r2SCAN predicts that BaAuGe3 in I4mm has a temperature coefficient of resistivity at room temperature of 0.35 % per K, an electrical resistivity at 77 K of 3.8 micro-ohm cm, a ρ_wire (8 nm, 300 K, best of three axes) of 29 micro-ohm cm, a current-weighted average electron MFP ⟨ℓ⟩ at room temperature of 10 nm, a Drude scattering time τ at room temperature of 9.8 fs and a κe (Wiedemann–Franz, 300 K) of 35 W/m·K.

r2SCAN predicts that the Ba-Zn compound BaZn2 in C2/c, No. 15 has a temperature coefficient of resistivity at room temperature of 0.34 % per K, an electrical resistivity at 77 K of 17 micro-ohm cm, a ρ_wire (8 nm, 300 K, best of three axes) of 95 micro-ohm cm, a current-weighted average electron MFP ⟨ℓ⟩ at room temperature of 3.2 nm, a Drude scattering time τ at room temperature of 5.0 fs and a κe (Wiedemann–Franz, 300 K) of 9.5 W/m·K.

PBEsol+SOC predicts that the Sr-Mg-Pt compound SrMg2Pt in Cmcm, No. 63 has a temperature coefficient of resistivity at room temperature of 0.36 % per K, an electrical resistivity at 77 K of 3.9 micro-ohm cm, a ρ_wire (8 nm, 300 K, best of three axes) of 25 micro-ohm cm, a current-weighted average electron MFP ⟨ℓ⟩ at room temperature of 10 nm, a Drude scattering time τ at room temperature of 16 fs and a κe (Wiedemann–Franz, 300 K) of 34 W/m·K.

r2SCAN predicts that WGe2 in Pnma has a temperature coefficient of resistivity at room temperature of 0.38 % per K, an electrical resistivity at 77 K of 4.5 micro-ohm cm, a ρ_wire (8 nm, 300 K, best of three axes) of 92 micro-ohm cm, a current-weighted average electron MFP ⟨ℓ⟩ at room temperature of 22 nm, a Drude scattering time τ at room temperature of 50 fs and a κe (Wiedemann–Franz, 300 K) of 20 W/m·K.

r2SCAN predicts that the calcium nickel arsenide CaNi4As3 in P4/mmm, No. 123 has a temperature coefficient of resistivity at room temperature of 0.35 % per K, an electrical resistivity at 77 K of 6.6 micro-ohm cm, a ρ_wire (8 nm, 300 K, best of three axes) of 40 micro-ohm cm, a current-weighted average electron MFP ⟨ℓ⟩ at room temperature of 3.4 nm, a Drude scattering time τ at room temperature of 7.0 fs and a κe (Wiedemann–Franz, 300 K) of 21 W/m·K.

PBEsol+SOC gives half-Heusler MgCuSb a temperature coefficient of resistivity at room temperature of 0.36 % per K, an electrical resistivity at 77 K of 3.5 micro-ohm cm, a current-weighted average electron MFP ⟨ℓ⟩ at room temperature of 23 nm, a Drude scattering time τ at room temperature of 32 fs, a κe (Wiedemann–Franz, 300 K) of 36 W/m·K and an intraband plasma frequency Ωp of 2.7 eV.

r2SCAN gives SrIn2 in P63/mmc a temperature coefficient of resistivity at room temperature of 0.35 % per K, an electrical resistivity at 77 K of 8.8 micro-ohm cm, a current-weighted average electron MFP ⟨ℓ⟩ at room temperature of 33 nm, a Drude scattering time τ at room temperature of 44 fs, a κe (Wiedemann–Franz, 300 K) of 17 W/m·K and an intraband plasma frequency Ωp of 1.6 eV.

r2SCAN gives Y2VIr3 in R-3m a temperature coefficient of resistivity at room temperature of 0.37 % per K, an electrical resistivity at 77 K of 2.5 micro-ohm cm, a ρ_wire (8 nm, 300 K, best of three axes) of 23 micro-ohm cm, a current-weighted average electron MFP ⟨ℓ⟩ at room temperature of 7.4 nm, a Drude scattering time τ at room temperature of 13 fs and a κe (Wiedemann–Franz, 300 K) of 43 W/m·K.